Calculated properties

At the r2SCAN+rVV10 level, the etch step F2(g) → F (on a further Ge and a further Ge) + F (on the site's neighbour Ge), with the surface's Ge-Ge parted (the first reaction of F2 near the Ge-Ge dimer bond of (*Ge)2(*GeF)GeF) on Ge(100)-2×1 with the dangling bond of every dimer atom saturated by one F (in-plane cell area of 1.28 nm²) (remark: not checked against measurements) shows an adsorption energy E_ads before reaction (negative = exothermic) of -0.28 eV and a product energy minus the sum of the isolated reactant energies of -5.64 eV.

According to rev-vdW-DF2, the elementary step SiH₃I* → SiH₂I* + H* on the Si-terminated (011) surface of IrSi (axes b < a < c) (remark: this method missed its lab check; the saddle has no imaginary mode on a rigid slab; it probably has a faster way to split; the saddle is mainly another motion than the bond's breaking) has a barrier height from the adsorbed reactant to the transition state of 0.02 eV and a transition-state energy relative to the gas-phase reactant of -0.57 eV.